Crystal	Symmetry	Case	Method	Remark	Result
2H-MoSe2	-	neutral v_Mo center, molybdenum chemical potential at its upper limit	r2SCAN+rVV10	-	formation enthalpy 6.01 eV
V0.062In0.938N	P6_3mc, #186	disordered solid solution	r2SCAN	-	mean absolute spin magnetic moment within V atomic spheres 1.19 Bohr magnetons
monoclinic ZrO2	P21/c	La on Zr's site next to Ta on Zr's site	r2SCAN	the host may rearrange around La_Zr–Ta_Zr(+2); the host may rearrange around La_Zr(+1)	binding energy for La_Zr^+ + Ta_Zr^+ → (La_Zr-Ta_Zr)^2+ (positive if bound) -0.02 eV
MgCd7Te8	F-43m, #216	Fe_Mg center	r2SCAN+rVV10 with HSE06 band edges	-	transition level ε(+/0) measured from the VBM 0.48 eV; donor ionization energy (+/0) 1.28 eV; acceptor ionization energy (0/-) 1.69 eV; transition level ε(0/-) measured down from the CBM 0.07 eV
KNbS2	P63/mmc	(10-10) surface, ending in S over KNb	r2SCAN	-	E_surf 0.99 J m⁻²
monoclinic HfO2	P2_1/c, #14	S_O–v_Hf center	r2SCAN	S_O–v_Hf can rearrange into a lower defect	transition level ε(2-/4-) measured from the VBM 2.60 eV
MnAlF5	Cmcm, #63	(110) face, 2 F termination above Al, from the bulk band edges	r2SCAN+U	-	EA 2.10 eV
MgPd2PtO6	Cmmm, #65	Li_Mg center	HSE06	-	acceptor ionization energy (0/-) 0.01 eV; transition level ε(0/-) measured down from the CBM 0.48 eV
Ba7TeSe5	Cmcm, #63	(001) face, half a plane of BaTe termination above Ba	r2SCAN+rVV10	-	outward relaxation of surface Ba atoms relative to the slab center 0.03 Å; outward relaxation of surface Te atoms relative to the slab center -0.71 Å
rutile VO2	P42/mnm	(101) surface, ending in O over V	r2SCAN	-	mean in-plane tensile surface stress -0.4 N/m
Ca11Bi10	I4/mmm, #139	(101) face, 2 Ca termination above 2 Bi	r2SCAN+rVV10	-	workfunction 3.17 eV
Cd3ZnO4	Pmn2_1, #31	Li_Zn center	r2SCAN with HSE06 band edges	-	transition level ε(+/-) measured from the VBM 0.25 eV; transition level ε(+/-) measured down from the CBM 1.05 eV